## Pd7Mo [Fmmm], Cu-on-Pd substitution (Cu_Pd) (next to 2 Mo and 10 Pd), 1 in 28
PBEsol results
remark: doubtful: it relaxed to a cell whose proportions differ from the given one's by over 8%
mean density of states in a window of roughly ±0.4 eV centred on E_F: 0.972 states/eV per atom

## Sn3Mg6Ba2 [P31m], Mn-on-Mg substitution (Mn_Mg) (7-fold site), 1 in 18
MS2 results
mean density of states in a window of roughly ±0.4 eV centred on E_F: 0.357 states/eV per atom
spin polarization ratio near the Fermi energy: -0.85 %
cell spin magnetic moment: 3.984 μB
maximum spin magnetic moment on a single atom: 4.204 μB

## MnSr3N3 [P6_3/m], S-on-N substitution (S_N), 1 in 12
HSE06 results
remark: doubtful: the run may have ended in a false, metastable or unconverged electronic or spin state
mean density of states in a window of roughly ±0.4 eV centred on E_F: 0.137 states/eV per atom
spin polarization ratio near the Fermi energy: 88.97 %

## Pd6HfGe4 [P-6m2]
PBEsol results
mean density of states in a window of roughly ±0.4 eV centred on E_F: 0.364 states/eV per atom

## Cu3Pt5 [R-3m], neutral Pt vacancy (V_Pt) (site 1 of 3), 32-atom cell
HISS results
mean density of states in a window of roughly ±0.4 eV centred on E_F: 0.440 states/eV per atom

## Al4Fe5Cr [P4/mmm], neutral Fe vacancy (V_Fe) (site 1 of 3), 40-atom cell
PBEsol results
mean density of states in a window of roughly ±0.4 eV centred on E_F: 1.063 states/eV per atom
spin polarization ratio near the Fermi energy: -37.16 %
cell spin magnetic moment: 5.112 μB
maximum spin magnetic moment on a single atom: 0.802 μB

## NbS2 [Cm]
r2SCAN+rVV10 results
mean density of states in a window of roughly ±0.4 eV centred on E_F: 0.696 states/eV per atom

## Sn2Si6C5Ge3 [Pm], neutral Ge antisite on the Sn site (Ge_Sn) (next to 3 C and 1 Ge), 32-atom cell
HSE06 results
mean density of states in a window of roughly ±0.4 eV centred on E_F: 0.126 states/eV per atom

## MgLaSn [P63/mmc], neutral Mg-on-Sn antisite, 36-atom cell
r2SCAN results
mean density of states in a window of roughly ±0.4 eV centred on E_F: 0.525 states/eV per atom

## WNbS3Se [Pm]
TASK results
mean density of states in a window of roughly ±0.4 eV centred on E_F: 0.364 states/eV per atom

## In3Pd2 [P-3m1], Y-on-Pd substitution (Y_Pd), 1 in 18
HSE06 results
mean density of states in a window of roughly ±0.4 eV centred on E_F: 0.255 states/eV per atom

## ZrPt2Se4Te2 [P3m1]
r2SCAN+D3(BJ)+SOC results
mean density of states in a window of roughly ±0.4 eV centred on E_F: 0.223 states/eV per atom